Q: What does vdW-DF3-opt2 give for TaWCo6 [P4/mmm]?
A: The average volume per atom is 11 Å3/atom.

Task: estimate the HSE12 result for LaNi2Si [Pmmn].
Answer: average DOS within approximately ±0.2 eV of the Fermi level 0.527 states/eV per atom

Task: estimate the r2SCAN result for Sn3BiSbSe6 [P312].
Answer: average DOS within approximately ±0.4 eV of the Fermi level 0.122 states/eV per atom and frequency of the highest optical mode at Γ in the computed cell 164.3 cm^-1

Task: estimate the HSE06 result for V2WRu [Fm-3m] (pressure: 3 GPa).
Answer: average volume per atom 14 Å3/atom

Q: What does PET-OMat-S (machine-learned potential) give for YIrH6 [R-3m]?
A: The ΔHf is -0.5 eV per atom.

Q: What does MN15-L give for In3AlSb2As2 [Pmm2]?
A: The calculated E_gap is 0.3 eV.

Q: What does HSEsol give for Mg2La2Pd [I4/mmm] (+1.5% biaxial strain in the (001) plane)?
A: The strain energy Es is 1.911 meV/atom and the mean in-plane stress (negative in compression) is 0.682 GPa.

Task: estimate the r2SCAN result for LaIn2BiTe4 [P2/m] (+1.2% biaxial strain in the (001) plane).
Answer: maximum first-shell Te–neighbour separation r_max 3.411 angstrom and perpendicular strain ε⊥ along the (001) normal -1.382 %

Task: estimate the vdW-DF-cx result for Be2SnSiAs4 [I-4] (+1.6% (110) biaxial strain).
Answer: calculated minimum direct band gap 0.891 eV

Q: What does PET-OMat-S (machine-learned potential) give for NiZn8 [I4/mmm]?
A: The Voigt–Reuss–Hill shear modulus is 17.93 GPa, the Young's modulus (Voigt–Reuss–Hill average) is 50.24 GPa, the stiffness matrix element C11 is 108.7 GPa, the stiffness matrix element C12 is 67.73 GPa, the stiffness matrix element C13 is 75.85 GPa and the stiffness matrix element C33 is 104.5 GPa.

Q: What does rVV10 give for CaPS3 [R-3]?
A: The stiffness matrix element C33 is 29.93 GPa, the stiffness matrix element C44 is 8.89 GPa and the Poisson's ratio νH in the Hill approximation is 0.263.

Q: What does PBEsol give for Mg3IrAu2 [P4/mmm]?
A: The wavenumber of the lowest-lying optical phonon at the Brillouin zone centre (negative if imaginary) is 60.19 cm^-1, the basal-plane resistivity due to electron-phonon scattering at room temperature is 8.413 μΩ·cm, the ρc (phonon-limited, 300 K) is 6.298 μΩ·cm, the λep is 0.237 and the 300 K electron mean free path is 17.59 nm.

Task: estimate the HSE06+D3(BJ) result for β-HfNBr.
Answer: calculated minimum direct band gap 3.508 eV

Task: estimate the WC result for K2SrSnS4 [I-42m].
Answer: average volume per atom 26 Å3/atom

Q: What does r2SCAN+SOC give for Ir5Pt3 [P4/mmm] (pressure: 2.5 GPa)?
A: The average volume per atom is 15 Å3/atom.

Q: What does r2SCAN-L give for Li3TaS3Te [R3m] (remark: doubtful)?
A: The CBM effective mass is 1.96 mₑ.